Calculated properties

r²SCAN run on ReB2-type RuB2 (space group P63/mmc), neutral B vacancy, B-rich finished: defect formation enthalpy ΔHf = 0.52 eV
r²SCAN run on YMg11Pd (space group C2/m), (001) surface, ending in 2 Mg over 2 Mg and MgPd and, on the other side, ending in YMg2 over 2 Mg finished: γ_avg = 0.96 J/m^2, tensile surface stress averaged over both faces and all in-plane directions = 0.5 N/m
HSE06 run on SrSnO3 (strontium stannate) (space group Cmcm), Ni on the Sn site (NiSn) finished: acceptor ionization energy (0/−) = 1.58 eV, (0/−) charge transition level below the CBM = 2.54 eV, (−/2−) charge transition level above the VBM = 2.08 eV, (−/2−) charge transition level below the CBM = 2.05 eV
r2SCAN+rVV10 run on Te2SeO7(110) surface (space group Pmn2_1), O termination above O and O, from the bulk band edges finished: electron affinity = 3.95 eV